Formula & Case & Theory & d$_{min}$(Zn-Zn) in the cluster [Å] & d$_{min}$ to surface Si [Å] & Bader net charge on the supported cluster (positive = electron-deficient) [e] & net Hirshfeld spin moment of the cluster [μB] & E$_{adh}$, frozen free-cluster reference (positive = bound) [eV] \\
\hline
cluster of 5 Zn atoms on adsorbate-free Si(100) in the p(2×2) buckled-dimer reconstruction & lowest-energy non-flat-lying structure & r2SCAN+rVV10 & 2.47 & 2.37 & 0.68 & 0.0 & 7.20 \\